Simulation summary

At the r2SCAN level, stannite copper cadmium germanium selenide shows an average linear coefficient of thermal expansion (CTE) at 100 K of 5.5 ppm/°C, an average linear coefficient of thermal expansion (CTE) at 200 K of 8.8 ppm/°C, an average linear coefficient of thermal expansion (CTE) at 300 K of 9.6 ppm/°C, an average linear coefficient of thermal expansion (CTE) at 400 K of 9.9 ppm/°C, an average linear coefficient of thermal expansion (CTE) at 500 K of 10.1 ppm/°C and an average linear coefficient of thermal expansion (CTE) at 700 K of 10.2 ppm/°C.
According to r2SCAN, Ag3Ga2AlSe6 [I-4] has an average linear coefficient of thermal expansion (CTE) at 100 K of 2.7 ppm/°C, an average linear coefficient of thermal expansion (CTE) at 200 K of 5.4 ppm/°C, an average linear coefficient of thermal expansion (CTE) at 300 K of 6.2 ppm/°C, an average linear coefficient of thermal expansion (CTE) at 400 K of 6.5 ppm/°C, an average linear coefficient of thermal expansion (CTE) at 500 K of 6.6 ppm/°C and an average linear coefficient of thermal expansion (CTE) at 700 K of 6.8 ppm/°C.
At the r²SCAN+rVV10 level, MgCdTe2 [R3m] shows an average linear coefficient of thermal expansion (CTE) at 1000 K of 5.4 ppm/°C and an average linear coefficient of thermal expansion (CTE) at 1300 K of 5.5 ppm/°C.
According to r2SCAN, CaF2-type nickel disilicide has an average linear coefficient of thermal expansion (CTE) at 1000 K of 11.5 ppm/°C and an average linear coefficient of thermal expansion (CTE) at 1300 K of 11.6 ppm/°C.
According to r2SCAN, bismuth metasilicate (Bi2SiO5) [Cmc2_1] has an average linear coefficient of thermal expansion (CTE) at 1000 K of 7.3 ppm/°C and an average linear coefficient of thermal expansion (CTE) at 1300 K of 7.4 ppm/°C.
According to r2SCAN, Sr4IrO6 [R-3c] has an average linear coefficient of thermal expansion (CTE) at 1000 K of 13.8 ppm/°C.
At the r2SCAN level, Cu3V2O8 [P21/c] shows an average linear coefficient of thermal expansion (CTE) at 100 K of 6.4 ppm/°C, an average linear coefficient of thermal expansion (CTE) at 200 K of 9.1 ppm/°C, an average linear coefficient of thermal expansion (CTE) at 300 K of 10.1 ppm/°C, an average linear coefficient of thermal expansion (CTE) at 400 K of 10.6 ppm/°C, an average linear coefficient of thermal expansion (CTE) at 500 K of 10.8 ppm/°C and an average linear coefficient of thermal expansion (CTE) at 700 K of 11.0 ppm/°C.
At the r²SCAN+rVV10 level, HgCdTe2 [P3m1] shows an average linear coefficient of thermal expansion (CTE) at 100 K of 1.5 ppm/°C, an average linear coefficient of thermal expansion (CTE) at 200 K of 3.3 ppm/°C, an average linear coefficient of thermal expansion (CTE) at 300 K of 3.7 ppm/°C, an average linear coefficient of thermal expansion (CTE) at 400 K of 3.9 ppm/°C, an average linear coefficient of thermal expansion (CTE) at 500 K of 3.9 ppm/°C and an average linear coefficient of thermal expansion (CTE) at 700 K of 4.0 ppm/°C.